amorphous InGaZnO4 capped with amorphous Al2O3, In atom (bonded to 4 O at 2.07 to 2.31 Å and 1 S at 2.46 Å; bonded to the added S; 1.2 Å into the amorphous InGaZnO4 from the interface) at an O vacancy with added S (charge 0; 0.3 Å into the amorphous Al2O3 from the interface) in a stack; r²SCAN ΔSCF on HSE06 geometries (remark: atoms' shifts narrowly missed their lab check; one small model of the interface; includes a wider rearrangement of the stack); core-level In 3d binding-energy shift (relative to the same atom without the defect): -0.16 eV
zinc-blende InP, N–Mg complex (N_P–Mg_In), charge -1, atom: In with 1 N at 2.23 Å and 3 P at 2.59 to 2.60 Å, 2.2 Å from the defect; PBEsol ΔSCF on r²SCAN geometries (remark: such values missed their lab check, which had only other elements; one k-point can split like atoms by about 0.3 eV); core-level In 3d binding-energy shift (relative to the perfect crystal): -0.14 eV
non-crystalline In-Ga oxide of metal composition In:Ga = 1:2, In atom (with a share of the trapped electrons; neighbours O at 2.13, 2.24, 2.25 and 2.31 Å; nearest metal Ga at 2.78 Å; 2.2 Å from the defect) at an O vacancy (charge 0; the missing O was bonded to 3 Ga; nearest metals Ga at 1.5 Å, In at 2.2 Å, Ga at 2.8 Å, Ga at 2.9 Å and Ga at 3.4 Å); r²SCAN ΔSCF (remark: not checked against measurements; a learned potential made the glass); core-level In 3d binding-energy shift (relative to its element's mean in the defect-free film): -0.52 eV
amorphous InGaZn4O7 capped with amorphous HfO2, In atom (bonded to 4 O at 2.02 to 2.11 Å; 2.4 Å from the defect's centre; 3.8 Å into the amorphous InGaZn4O7 from the interface) at an O vacancy (charge +2; 5.5 Å into the amorphous InGaZn4O7 from the interface) in a stack; HSE06 ΔSCF (remark: atoms' shifts narrowly missed their lab check; one small model of the interface; includes a wider rearrangement of the stack); core-level In 3d binding-energy shift (relative to the same atom without the defect): 0.60 eV
amorphous oxide with a metal composition of In:Ga:Zn = 5:1:6, In atom (with a share of the trapped electrons; neighbours O at 2.14, 2.21 and 2.25 Å; nearest metal Zn at 2.72 Å; 1.44 Å from the defect) at an O vacancy with one H 2.1 Å away (charge -1; as H on metal; the missing O was bonded to 2 In and 2 Zn; the metals nearest to the vacant site are In at 1.4 Å, Zn at 2.2 Å, Zn at 2.6 Å, Zn at 2.7 Å and In at 2.7 Å); r²SCAN ΔSCF (remark: not checked against measurements; a learned potential made the glass; the structure isn't a minimum in HSE06; it may ionize in a larger cell; metals trap two of the electrons, and in HSE06 such forms are almost never as stable as charge +1; without the cell's charged background, about 0.2 eV higher per unit of positive charge); core-level In 3d binding-energy shift (relative to its element's mean in the defect-free film): -0.46 eV
non-crystalline In-Ga oxide of metal composition In:Ga = 3:1, In atom (neighbours O at 2.07, 2.09, 2.27 and 2.31 Å; H at 1.80 Å; nearest metal In at 3.09 Å; 1.8 Å from the defect) at interstitial H (charge -1; as H on metal; nearest metals In at 1.8 Å, In at 2.0 Å, Ga at 2.9 Å, In at 3.1 Å and In at 3.3 Å); r²SCAN ΔSCF (remark: not checked against measurements; a learned potential made the glass; usually not the lowest form at this charge; without the cell's charged background, about 0.2 eV higher per unit of positive charge); core-level In 3d binding-energy shift (relative to its element's mean in the defect-free film): 0.22 eV
amorphous In-Ga-Zn oxide (In:Ga:Zn = 1:2:1), In atom (neighbours O at 2.03, 2.05, 2.07 and 2.07 Å; nearest metal Zn at 3.27 Å; 2.26 Å from the defect) at an O vacancy (charge +2; the missing O was bonded to 2 In, 1 Ga and 1 Zn; nearest metals Ga at 2.1 Å, In at 2.3 Å, Zn at 2.6 Å, In at 3.1 Å and Zn at 3.3 Å); LAK ΔSCF on r²SCAN geometries (remark: not checked against measurements; a learned potential made the glass; without the cell's charged background, about 0.2 eV higher per unit of positive charge); core-level In 3d binding-energy shift (relative to its element's mean in the defect-free film): 0.55 eV
amorphous oxide with a metal composition of In:Ga:Zn = 2:1:3, In atom (with a share of the trapped electrons; neighbours O at 2.09, 2.14, 2.16 and 2.54 Å; nearest metal Zn at 2.52 Å; 1.72 Å from the defect) at an O vacancy (charge 0; the missing O was bonded to 3 In and 1 Zn; nearest metals In at 1.7 Å, Zn at 1.9 Å, In at 2.5 Å, In at 2.6 Å and In at 3.2 Å); r²SCAN ΔSCF (remark: not checked against measurements; a learned potential made the glass; includes a lasting rearrangement of the glass); core-level In 3d binding-energy shift (relative to its element's mean in the defect-free film): -0.59 eV
amorphous oxide with a metal composition of In:Ga:Zn = 1:1:2, In atom (with a share of the trapped electrons; neighbours O at 2.12, 2.16, 2.30 and 2.32 Å; nearest metal Ga at 2.66 Å; 1.63 Å from the defect) at an O vacancy holding one H (charge -1; as H on metal; the missing O was bonded to 1 In, 1 Ga and 2 Zn; nearest metals In at 1.6 Å, Ga at 1.6 Å, Zn at 2.5 Å, Ga at 2.9 Å and Zn at 2.9 Å); r²SCAN ΔSCF (remark: not checked against measurements; a learned potential made the glass; metals trap two of the electrons, and in HSE06 such forms are almost never as stable as charge +1; without the cell's charged background, about 0.2 eV higher per unit of positive charge); core-level In 3d binding-energy shift (relative to its element's mean in the defect-free film): -0.41 eV
non-crystalline In-Zn oxide of metal composition In:Zn = 5:1, In atom (neighbours O at 2.10, 2.16, 2.17, 2.19 and 2.63 Å; H at 1.77 Å; nearest metal Zn at 3.24 Å; 1.77 Å from the defect) at interstitial H (charge -1; as H on metal; nearest metals In at 1.8 Å, Zn at 1.9 Å, In at 2.8 Å, Zn at 2.9 Å and In at 2.9 Å); r²SCAN ΔSCF (remark: not checked against measurements; a learned potential made the glass; usually not the lowest form at this charge; without the cell's charged background, about 0.2 eV higher per unit of positive charge); core-level In 3d binding-energy shift (relative to its element's mean in the defect-free film): -0.36 eV
non-crystalline In-Ga oxide of metal composition In:Ga = 1:5, In atom (neighbours O at 2.11, 2.12, 2.16, 2.19 and 2.20 Å; nearest metal Ga at 3.18 Å), defect-free, melt-quenched sample 7; LAK ΔSCF on r²SCAN geometries (remark: not checked against measurements; a learned potential made the glass); core-level In 3d binding-energy shift (relative to its element's mean in the defect-free film): -0.08 eV
non-crystalline In-Ga oxide of metal composition In:Ga = 1:1, In atom (with a share of the trapped electrons; neighbours O at 2.15, 2.17, 2.18 and 2.23 Å; nearest metal In at 2.96 Å; 3.28 Å from the defect) at interstitial H (charge -1; as a hydroxyl; nearest metals Ga at 2.4 Å, In at 2.5 Å, In at 2.6 Å, Ga at 3.1 Å and In at 3.2 Å); LAK ΔSCF on r²SCAN geometries (remark: not checked against measurements; a learned potential made the glass; metals trap two of the electrons, and in HSE06 such forms are almost never as stable as charge +1; includes a lasting rearrangement of the glass; without the cell's charged background, about 0.2 eV higher per unit of positive charge); core-level In 3d binding-energy shift (relative to its element's mean in the defect-free film): 0.03 eV
amorphous In2O3 capped with amorphous HfO2, In atom (bonded to 5 O at 2.07 to 2.18 Å; 2.6 Å from the defect's centre; 2.4 Å into the amorphous In2O3 from the interface) at an O vacancy (charge +2; at the interface) in a stack; r²SCAN ΔSCF on HSE06 geometries (remark: atoms' shifts narrowly missed their lab check; one small model of the interface; includes a wider rearrangement of the stack); core-level In 3d binding-energy shift (relative to the mean line inside the amorphous In2O3 without the defect): -0.11 eV
non-crystalline In-Ga oxide of metal composition In:Ga = 2:1, In atom (neighbours O at 2.09, 2.15, 2.16, 2.23 and 2.27 Å; nearest metal Ga at 3.12 Å; 3.55 Å from the defect) at an O vacancy (charge +2; the missing O was bonded to 2 In and 1 Ga; nearest metals Ga at 2.0 Å, In at 2.2 Å, In at 2.6 Å, In at 3.0 Å and Ga at 3.4 Å); HSE06 ΔSCF on r²SCAN geometries (remark: not checked against measurements; a learned potential made the glass; without the cell's charged background, about 0.2 eV higher per unit of positive charge); core-level In 3d binding-energy shift (relative to its element's mean in the defect-free film): 0.19 eV
amorphous In-Ga-Zn oxide (In:Ga:Zn = 2:3:1), nearest metal to an H on metal at an O vacancy holding two H (charge 0); HSE06 ΔSCF on r²SCAN geometries (remark: not checked against measurements; a learned potential made the glass; some sites include a lasting rearrangement of the glass); core-level In 3d binding-energy shift (relative to its element's mean in the defect-free film, highest of 5 sites where that is In): 0.22 eV; scatter (1σ) of the core-level In 3d binding-energy shift (over 5 sites where that is In): 0.17 eV
amorphous oxide with a metal composition of In:Ga:Zn = 10:1:1, In atom (with a share of the trapped electrons; neighbours O at 2.08, 2.11, 2.14 and 2.30 Å; nearest metal In at 2.86 Å; 1.54 Å from the defect) at an O vacancy (charge 0; the missing O was bonded to 4 In; nearest metals In at 1.5 Å, In at 1.9 Å, In at 2.4 Å, In at 2.6 Å and In at 3.7 Å); LAK ΔSCF on r²SCAN geometries (remark: not checked against measurements; a learned potential made the glass; includes a lasting rearrangement of the glass); core-level In 3d binding-energy shift (relative to its element's mean in the defect-free film): -0.34 eV
amorphous In-Ga-Zn oxide (In:Ga:Zn = 3:1:1), In atom (neighbours O at 2.10, 2.11, 2.12, 2.22 and 2.26 Å; nearest metal Zn at 3.04 Å), defect-free, quenched sample 7; HSE06 ΔSCF on r²SCAN geometries (remark: not checked against measurements; a learned potential made the glass); core-level In 3d binding-energy shift (relative to its element's mean in the defect-free film): 0.40 eV
non-crystalline In-Zn oxide of metal composition In:Zn = 2:1, In atom (with a share of the trapped electrons; neighbours O at 2.14, 2.19, 2.24 and 2.38 Å; nearest metal Zn at 2.84 Å; 1.81 Å from the defect) at an O vacancy holding one H (charge -1; as H on metal; the missing O was bonded to 2 In and 2 Zn; nearest metals Zn at 1.8 Å, In at 1.8 Å, Zn at 2.3 Å, In at 2.3 Å and Zn at 3.3 Å); HSE06 ΔSCF on r²SCAN geometries (remark: not checked against measurements; a learned potential made the glass; the structure isn't a minimum in HSE06; it may ionize in a larger cell; metals trap two of the electrons, and in HSE06 such forms are almost never as stable as charge +1; without the cell's charged background, about 0.2 eV higher per unit of positive charge); core-level In 3d binding-energy shift (relative to its element's mean in the defect-free film): -0.62 eV